DFT results

Crystal  Symmetry  System  Theory  Remark  Work function [eV]
W4B3  -  (010) film, about 8 Å thick, with Cr for the outermost W  HSE06 hybrid DFT  doubtful: the result may owe much to the strain of another method's geometry  4.79
(010) Pd<sub>2</sub>Au<sub>3</sub>Sn<sub>2</sub> surface  #12  d<sub>slab</sub> = 8.7 Å  r2SCAN meta-GGA  -  4.64